antimonselite (antimony selenide), Sb-site Mg, Wyckoff position 4c, coordinated by 6 Se at an average distance of 2.95 Å, most favourable growth conditions, Δμ_Mg = -2.88 eV and Δμ_Sb = -0.62 eV relative to the elemental phases by r2SCAN+rVV10 with HSE06 band edges (remark: not checked against measurements) → E_form at the VBM (q = +1) 0.54 eV, E_form at the VBM (q = -1) 1.18 eV, formation energy with the Fermi level at midgap 0.48 eV
8-formula-unit perovskite BaZrO₃ cell containing 2 Ga in place of Zr and 1 vacant O site, putative ground state (lowest found), stress-free, Amm2, pseudocubic a ≤ b ≤ c, single domain at 0 K, constant-strain (clamped) response by DFT (LDA) (remark: not checked against measurements) → ΔD/(ε_0 ΔE) along c between E = ±1 MV/cm 45.3, P_c(E_c = 1 MV/cm) − P_c(0) for a field along c 3.93 μC/cm², W_st (1 MV/cm, E ∥ c) 1.96 J/cm³
SiC (silicon carbide) (No. 216), under uniaxial strain perpendicular to (111), in-plane lattice parameters fixed by DFT (r2SCAN) → longitudinal stiffness coefficient in the linear elastic regime 578 GPa
TiSi₂(131) (C54 structure) with mixed Si/Ti termination and subsurface interstitial H, axes a < b < c, the most weakly bound atom of an adsorbed layer of 9.5 H atoms/nm² (7 per cell), with the others left on the surface, most stable site 2.15 to 4.3 Å deep by rev-vdW-DF2 (remark: this method missed its lab check on pure metals) → relative energy vs. surface H 0.69 eV
short-circuited TiN(111)/Pca2_1-Hf₀.₅Zr₀.₅O₂(001)/TiN(111) heterostructure with each electrode terminated by its Ti plane, 8 cation planes thick, ordered alloy, rock-salt TiN strained to fit the film, abrupt single-domain model, polarization counted from cubic fluorite, polarized from bottom to top, with one added O atom between cation planes 1 and 2 from the bottom, one per 79 Å², neutral cell by PBEsol with a finer k-mesh on r2SCAN+rVV10 geometries (remark: not checked against measurements; the film became distorted at an interface) → ΔE_f(added O), O₂ reference at 0 K, uncorrected -2.47 eV
bilayer of GaSe-type GaInS2 (S-Ga-In-S from the bottom) on GaSe-type GaInS2 (S-In-Ga-S from the bottom) in AbbA AccA stacking, stacking notation starts at the bottom, capitals mark anions by DFT (LDA) (remark: not checked against measurements) → E − E(AbbA BaaB) 63.09 meV per unit cell, interlayer distance between facing atomic planes 3.724 angstrom
NH-terminated TiN(111) (1 ML of NH on the sites of the next N layer), C atom (in C6H18N3Ti; bonded to 3 H and C; one of 2 alike) of the adsorbed product of the step N-Ti(NEtMe)3* + NH3 → N-Ti(NH2)(NEtMe)2* + HNEtMe (earlier: Ti(NEtMe)4 binds at N-H and loses NEtMe as HNEtMe), adsorbate coverage of 1.08 per nm² by r2SCAN on r2SCAN+rVV10 geometries (remark: an idealized termination; the product may have lower forms) → ground-state QTAIM charge of C 0.02 e, spread of the C 1s initial-state shifts across like atoms (highest minus lowest) 0.12 eV
amorphous In-Ga-O with In:Ga = 1:2, In atom (neighbours O at 2.10, 2.11, 2.12, 2.13, 2.21 and 2.40 Å; nearest metal Ga at 3.13 Å; 4.81 Å from the defect) at an O vacancy (charge +1; the missing O was bonded to 1 In and 2 Ga; nearest metals Ga at 1.6 Å, In at 1.8 Å, Ga at 2.6 Å, Ga at 3.3 Å and In at 3.4 Å) by HSE06 on r2SCAN geometries (remark: not checked against measurements; a learned potential made the glass; this method's Ga and In couplings were 30 to 70% too small in two measured radicals; the isotropic part lacks core polarization; this form is never the stable one in HSE06) → ¹¹⁵In Fermi contact hyperfine coupling 56.0 MHz, A_min(¹¹⁵In) (hyperfine principal value of smallest magnitude) 52.9 MHz, principal hyperfine parameter A_ii of ¹¹⁵In (second largest in magnitude) 53.3 MHz, A_max(¹¹⁵In) (hyperfine principal value of largest magnitude) 61.7 MHz
a-InGaZnO₄ model prepared by cooling at 3 K/ps, In atom (neighbours O at 2.11, 2.13, 2.17, 2.20, 2.28 and 2.44 Å; nearest metal Zn at 3.05 Å; 2.27 Å from the defect) at an O vacancy (charge +2; the missing O was bonded to 2 In and 2 Zn; nearest metals Zn at 2.1 Å, In at 2.2 Å, In at 2.3 Å, Zn at 2.5 Å and Ga at 2.7 Å) by LAK ΔSCF on r2SCAN geometries (remark: not checked against measurements; a learned potential made the glass; includes a lasting rearrangement of the glass; without the cell's charged background, about 0.2 eV higher per unit of positive charge) → In 3d BE shift vs. mean In BE of the defect-free film 0.09 eV
formation of Rh(CH₂CHCH)(CO)₂* and H* from Rh(CH₂CHCH₂)(CO)₂* on the Al/Rh-terminated RhAl(110) slab with CH₃CH(CH₂)CH₃ preadsorbed at a surface density of 2.0 nm⁻², slab area 1.01 × 10⁻¹⁴ cm² per cell by harmonic transition-state theory on optB88-vdW//rev-vdW-DF2 (remark: the same calculation in rev-vdW-DF2 missed its lab check on clean surfaces' barriers; the layer rearranges into a higher form than its reference, and a lower one may exist; the barrier may be too high, as the path starts above the reactants' lowest state; may be too fast, as any rise to the separated fragments isn't counted) → decadic logarithm of the forward rate coefficient in s⁻¹ at 200 °C 3.6, decadic logarithm of the forward rate coefficient in s⁻¹ at 300 °C 5.4, decadic logarithm of the forward rate coefficient in s⁻¹ at 400 °C 6.6
amorphous Ga-Zn-O with Ga:Zn = 1:1, Ga atom (bonded to 5 O; 2.66 Å from the defect) at interstitial H (charge -1; as a hydroxyl; nearest metals Zn at 2.4 Å, Zn at 2.5 Å, Ga at 2.6 Å, Ga at 2.7 Å and Zn at 2.7 Å) by DFT (r2SCAN) (remark: not checked against measurements; a learned potential made the glass; metals trap two of the electrons; includes a lasting rearrangement of the glass; without the cell's charged background, about 0.2 eV higher per unit of positive charge; with the core hole its sign may differ) → initial-state Ga 1s binding energy relative to the average for gallium in the defect-free film -0.33 eV, initial-state Ga 1s core-level binding energy shift relative to the same atom in the defect-free structure 0.14 eV
Ba:ZrO₂ in the antipolar Pbca phase, 6.25 cation% Ba, with compensating V_O on 3.12% of O sites, film constrained in plane to the (001) net of the polar phase, biaxially strained by -2%, own lowest-energy orientation, alloy modeled by one Zr₃₀Ba₂O₆₂ SQS by HSE06 on r2SCAN+rVV10 geometries (remark: not checked against measurements) → highest occupied state relative to that of the polar Pca2_1 film (anion alignment) -0.19 eV, anion-aligned conduction band edge, with the polar Pca21 film's conduction band edge as zero -0.14 eV
SiH₄* → SiH₃* + H* on the Si-terminated CoSi₂(111) surface with 0.7 iPr-DAD/nm² preadsorbed, 1.49 nm² cell, iPr-dad: 1,4-diisopropyl-1,4-diazabutadiene by optB88-vdW//rev-vdW-DF2 (remark: the same calculation in rev-vdW-DF2 missed its lab check on clean surfaces' barriers; DFT didn't follow the whole path) → activation energy from the adsorbed reactant 0.44 eV, activation barrier for the back reaction starting from separately adsorbed products 1.30 eV, transition-state energy relative to the gas-phase reactant 0.10 eV
Ca-Sn co-doped h-BN-like GaN (25% Ca, 25% Sn of cation sites), constrained to be planar, cell and ions relaxed to zero stress, single Ga₂₄Ca₁₂Sn₁₂N₄₈ SQS cell by r2SCAN+rVV10 → CN_eff(N) 3.7, mean N bond length 2.075 angstrom
cleavage of the Ga–P bond by H₃PO₄ in water for the Ga(OH)₂(H₂O)-PH₂ cluster model of GaP, 6 additional explicit water molecules, 1 M etchant, pathway in which the metal first binds the incoming group by LC-ωPBE-D3(BJ)/SMD//B3LYP-D4 (remark: this method missed its lab check; includes the metal's uptake of water; the metal may hold too few waters) → ΔG of the reactant complex vs. separated reactants (25 °C) -22.3 kJ mol⁻¹, Gibbs free energy of the first transition state (Ga-O bond formation) relative to the separated reactants at 25 °C 6.1 kJ mol⁻¹, free energy of intermediate 1 (bond not yet cleaved, new ligand other than water bound to the metal) at 25 °C with respect to the separated reactants -33.2 kJ mol⁻¹, Gibbs free energy change from the isolated reactants to the second transition state (hydrogen transfer) at 25 °C 18.7 kJ mol⁻¹, relative Gibbs energy ΔG of INT2 (bond uncleaved, incoming non-water group bound to the metal, 25 °C, separated reactants as zero) -25.4 kJ mol⁻¹, ΔG of the product complex vs. separated reactants (25 °C) -38.5 kJ mol⁻¹
non-crystalline In–Ga–Zn oxide with [In]:[Ga]:[Zn] = 10:1:1, O atom (bonded to 4 In at 2.10 to 2.26 Å), defect-free quenched configuration #7 by DFT (r2SCAN) (remark: such values missed their lab check; a learned potential made the glass) → ¹⁷O quadrupolar coupling constant C_Q -2.95 MHz, electric field gradient asymmetry parameter 0.81
rock-salt magnesium oxide, Ti-vacancy pair (Ti_{Mg}–V_{O}), charge -1, spin 3/2, about C4v symmetry, nucleus: O with 6 Mg at 2.06 to 2.15 Å, 3.57 Å from the atom with the most spin, mean of 4 alike by r2SCAN on HSE06 geometries (remark: in a test radical the isotropic part was over 25% off the all-electron value) → ¹⁷O hyperfine coupling (A_xx + A_yy + A_zz)/3 -8.78 MHz, anisotropic ¹⁷O hyperfine coupling constant b (A∥ = a + 2b) -1.12 MHz
non-crystalline In–Ga–Zn oxide with [In]:[Ga]:[Zn] = 1:1:2, Ga atom (with a share of the trapped electrons; neighbours O at 1.87, 1.91 and 1.94 Å; nearest metal Zn at 2.46 Å; 1.51 Å from the defect) at an O vacancy with one H 2.1 Å away (charge -1; as H on metal; the missing O was bonded to 1 Ga and 3 Zn; the metals nearest to the vacant site are Ga at 1.5 Å, Zn at 1.7 Å, Zn at 1.8 Å, Zn at 2.0 Å and Zn at 3.3 Å) by LAK on r2SCAN geometries (remark: such values missed their lab check; a learned potential made the glass; it may ionize in a larger cell; metals trap two of the electrons, and in HSE06 such forms are almost never as stable as charge +1; the sign means little, as η is near 1) → NQCC C_Q for Ga-71 -19.6 MHz, electric field gradient asymmetry parameter 0.89
SiH₂Cl₂* → SiH₂Cl* + Cl* on Si-terminated tetragonal WSi₂(112) with 14.5 preadsorbed Si atoms/nm², slab area 1.24 × 10⁻¹⁴ cm² per cell by rev-vdW-DF2 (remark: not checked against measurements; the surface itself rearranges; the layer rearranges into a lower form than its reference; an adsorbed state may be short-lived; the search may have missed a lower arrangement of the layer) → reaction energy for separately adsorbed reactants and products -1.26 eV
O interstitial near the interfaces of a Hf₀.₅Zr₀.₅O₂/SiO₂/Si(001) gate stack, 1.5 Å into the amorphous SiO2 from interface 3, the second interface of SiO2 with Hf0.5Zr0.5O2, bonded to 1 O + 1 Si at charge 0, bonded to 2 Si at charge -2 by TASK (remark: one site in one model; one charge is only metastable; not converged with the cell's size; the same calculation in HSE06 missed its lab check) → E_t − E_v (0/-1), Si -1.08 eV, E_t − E_v (0/-2), Si -1.19 eV, E_t − E_v (-1/-2), Si -1.30 eV
Pt₂Si (diplatinum silicide) (No. 139), self-supporting film (orientation (001), thickness 1.89 nm), 13-atomic-layer slab with two Si-terminated surfaces by RPBE on rescaled r2SCAN geometries (remark: not checked against measurements) → per-atom excess energy E_exc vs. bulk (0 K, extra atoms vs. diamond Si) 0.085 eV per atom, nominal-area surface energy γ (0 K, excess atoms at the chemical potential of bulk Si in the diamond structure) 0.81 J m-2
vapor-phase ligand metathesis of RuCl₄ with Si₂H₆ giving RuHCl₃ and SiH₃SiH₂Cl by ωB97X-D3(BJ) → newly formed Si–Cl bond distance in product 2 2.06 angstrom, BO_Mayer(Si–Cl) of the new bond in product 2 1.11, Hirshfeld net atomic charge on the silicon atom at the site of reaction in the second product 0.25 e
symmetric [1-10] tilt boundary Σ19 (116) with N solute in its core in body-centred cubic W, interstitially segregated, 3.23 solute atoms per square nanometre by PBEsol + SOC + Landauer transport (remark: the same calculation in r2SCAN missed its lab check on pure metals' clean boundaries; the functionals differ widely on the added resistance; may not be converged) → increase in resistance-area product over the clean boundary -0.19 fΩ m², resistance-area product 1.23 fΩ m², average reflection probability R 50.0 %, Landauer conductance per unit area 0.4058 ×10¹⁵ S/m²
hydroxylated monoclinic ZrO₂(-111), with 4.5 bridging OH per nm², reaction O-AlMe(OiPr)* + H2O → O-Al(OH)(OiPr)* + CH4 (co-reactant's ligand exchange; following O-H* + AlMe2(OiPr) → O-AlMe(OiPr)* + CH4; the grafted Al is bonded to two O of the surface), simulation box cross-sectional area: 1.33 nm2 by r2SCAN+rVV10 (remark: this method missed its lab check on barriers; a higher saddle may lie on the way; the barrier may be largely the molecule's release from another site) → barrier height ΔE‡ referenced to the adsorbed reactant state 1.28 eV, ΔE‡ relative to separated reactants 0.02 eV, activation barrier for the reverse reaction, starting from the adsorbed products 1.82 eV
O vacancy with added 2 F near the interface of SiO2 on Si0.75Ge0.25(001) strained to Si, 0.4 Å from interface 1 on the amorphous SiO₂ side by HISS (remark: one site in one model; not checked against measurements) → binding energy of 2 F relative to free atoms (positive = bound), in charge state +2 before and after 11.46 eV, binding energy of 2 F relative to free atoms (positive = bound), in charge state 0 before and after 10.17 eV, binding energy relative to 2 free F atoms (positive if bound), Fermi level at the VBM of Si₀.₇₅Ge₀.₂₅ 10.17 eV, E_b(2 F), free-atom reference, positive if bound, E_F = E_VBM + E_g/2 of Si₀.₇₅Ge₀.₂₅ 10.17 eV, binding energy vs. 2 free F atoms (bound if > 0), Fermi energy at the conduction-band minimum of Si₀.₇₅Ge₀.₂₅ 10.17 eV
monoclinic HfO₂(010) slab contacted on both sides by TiN(001), Ti atom (bonded to 5 N at 2.02 to 2.17 Å and 1 O at 2.18 Å; bonded to the added O; 4.2 Å into the electrode from the electrode's outer plane) at O on N's site (4.2 Å into the electrode from the electrode's outer plane) in a stack by DFT (r2SCAN) (remark: one small model of the interface; the stack has a lower, rebuilt form) → ground-state QTAIM charge of Ti 1.81 e
strontium-doped Hf₀.₅Zr₀.₅O₂ in the polar Pca2_1 phase, Sr on 3.12% of cation sites with compensating V_O on 1.56% of O sites, (111) thin film, in-plane biaxial strain +1%, one Zr₁₆Hf₁₅SrO₆₃ quasirandom supercell, homogeneous ferroelectric switching along the polar/spacer layer-exchange path by DFT (LDA) (remark: the same calculation in r2SCAN+rVV10 missed its lab check; real films switch at far lower fields) → intrinsic E_c from the steepest slope of the path (forward) 9.6 MV/cm, intrinsic coercive field from the maximum slope of the switching path, backward 9.5 MV/cm
OH/H-terminated AlN(10-10) (one OH on each top-layer Al, one H on each top-layer N), surface O atom (bonded to W of the adsorbate; accepting an H bond from O; 1.6 Å above the adsorbate-free surface's top heavy atom) beside reacted WF6 (turned into F6OW (with O from the slab, on Al)), adsorbate coverage of 1.08 per nm² by PBEsol ΔSCF on r2SCAN+rVV10 geometries (remark: its lab check passed, but had no case like this; the surface is metastable, as it has a lower form; other products may be lower) → O 1s binding energy (referenced to the vacuum level of the adsorbate-free surface, calibrated to one measured line) 536.64 eV
non-crystalline In–Ga–Zn oxide with [In]:[Ga]:[Zn] = 5:1:6, In atom (neighbours O at 2.03, 2.16, 2.17, 2.18, 2.25 and 2.36 Å; nearest metal In at 3.15 Å; 5.31 Å from the defect) at an O vacancy with one H 4.0 Å away (charge 0; as H on metal; the missing O was bonded to 4 Zn; the metals nearest to the vacant site are Zn at 1.7 Å, Zn at 1.9 Å, Zn at 2.0 Å, In at 2.5 Å and Zn at 3.2 Å) by HSE06 on r2SCAN geometries (remark: a learned potential made the glass; it may ionize in a larger cell; this form is never the stable one in HSE06) → integrated s spin density within the atom's PAW sphere 0.003 electrons, n_p↑ − n_p↓ within the atomic PAW sphere 0.002 electrons, d contribution to the atomic spin moment inside the PAW sphere 0.001 electrons
pristine iridium (111) substrate, O atom (in C3NiO3; bonded to C; O-C 1.14 Å) of the adsorbed product of the step Ni(CO)4 → Ni(CO)3* + CO*, adsorbate coverage of 0.98 per nm² by r2SCAN on r2SCAN+rVV10 geometries (remark: the product may have lower forms; a charge-transfer final state, so the main line may lie higher) → Bader charge of O with the core hole (hole charge included) -0.71 e, increase in the adsorbate's Bader electron population with the core hole (an overestimate of the charge transfer) 0.90
Ga at the Mo(001)/TiN(001) coincidence interface, one solute atom per 0.79 nm², with TiN strained -0.7% and -0.7% to fit a 8:9 surface-cell match at 45° rotation by DFT (r2SCAN) (remark: this method missed its lab check; an idealized interface, with no sites tried inside the TiN) → Δ(2γ_int) per solute atom in the Rice-Wang model, solute on the Mo fracture surface (negative = embrittling) -0.26 eV, change in work of separation per unit area (solute on the Mo fracture surface) -0.05 J m-2
acetic acid adsorbed on Si(111), with one F on each top Si atom, intact molecule, surface coverage 0.87 nm^-2 by r2SCAN+rVV10 (remark: not checked against measurements; an idealized termination) → adsorption energy, defined as E(adsorbate/surface) − E(surface) − E(free adsorbate) -0.62 eV